crystal, symmetry, system, functional, remark, result
Mo3Si (trimolybdenum silicide), "Pm-3n, cubic", "bromine hopping between interstitial positions, rate-limiting transition state for 3D diffusion, Br with 3 Mo and 2 Si neighbors", r²SCAN, -, nearest Br–Mo separation 2.30 Å; nearest Br–Si separation 2.49 Å; distance from Br to the nearest ideal Mo lattice site 1.73 Å; Br hop length 1.44 Å
(101)-oriented α-cristobalite SiO2 with a single-silanol surface concentration of 4.9 × 10¹⁴ cm⁻², -, "F atom (in a molecule with no bond to the surface; bonded to I; F-I 1.83 Å) of intact adsorbed IF5, adsorption density 0.61 nm⁻²", PBEsol ΔSCF on r2SCAN+rVV10 geometries, "its lab check passed, but had no case like this; less sure, as electrons probably drifted into a level that the hole pulls down", BE(F 1s) relative to E_vac of the surface prior to adsorption (single-line experimental calibration) 692.53 eV
bare Ag(111), -, "ordered monolayer of the thiol C7H8S (R-SH → RS* + ½ H2, R = benzyl), 4.63 molecules per nm², 2 per cell", rev-vdW-DF2, not checked against measurements; without the metal adatoms that real thiolates bind, "per-molecule reaction energy ΔE_r (from the uncoated surface and gaseous reactant, ΔE_r < 0 favorable) -1.15 eV; monolayer formation energy per unit area from the uncoated surface and the gas (negative if favourable) -5.3 eV/nm²"
surface reaction NH3* → NH2* + H* over Mo(110) in the presence of 2.3 adsorbed acac groups per nm², -, "1.75 nm² cell, acac: acetylacetonate", rev-vdW-DF2, the layer has a lower arrangement that the search missed, "N-H bond length in the transition state (breaking bond) 1.32 Å; ν‡ (magnitude of the imaginary frequency, fixed slab) 1216 cm⁻¹; net adsorbate charge at the transition state from Bader analysis -0.30 e; ZPE correction to the forward barrier -0.21 eV"
amorphous In-Ga-Zn oxide (In:Ga:Zn = 5:1:3), -, "O atom (bonded to 2 In and 2 Zn at 2.04 to 2.14 Å), defect-free, quenched sample 6", HSE06 on r2SCAN geometries, such values missed their lab check; a learned potential made the glass, ¹⁷O QCC (C_Q) 4.61 MHz
non-crystalline In–Ga–Zn oxide with [In]:[Ga]:[Zn] = 4:1:1, -, "O atom (bonded to 3 In and 1 Ga at 1.88 to 2.47 Å), non-defective cell, melt-quench realization 5", HSE06 on r2SCAN geometries, such values missed their lab check; a learned potential made the glass, ¹⁷O QCC (C_Q) 2.66 MHz
amorphous In-Ga oxide (In:Ga = 1:5), -, "O atom (neighbours Ga at 1.90 Å (which has 4 O), Ga at 1.93 Å (4 O), Ga at 1.98 Å (4 O); 3.88 Å from the defect) at an O vacancy (charge +2; the missing O was bonded to 3 Ga; nearest metals Ga at 2.0 Å, Ga at 2.1 Å, Ga at 2.5 Å, In at 3.0 Å and Ga at 3.3 Å), 1 eV broadening, energy scale calibrated to ZnO's measured peak", r2SCAN with half a core hole, such values missed their lab check; a learned potential made the glass, oxygen K-edge XAS onset (0.25 Mb cross-section threshold) 532.97 eV; centre of gravity of the oxygen K-edge X-ray absorption spectrum over 528–548 eV 538.95 eV; energy position of peak 1 of 2 in the O K-edge X-ray absorption near-edge structure 535.0 eV; O K-edge XAS peak position (peak 2 of 2) 538.9 eV
an extra Bi atom in amorphous TiSi, -, "relaxed from the largest voids, mean over sites", PBEsol on r2SCAN geometries, not checked against measurements; a learned potential made the glass, E_sol vs. bulk Bi 1.48 eV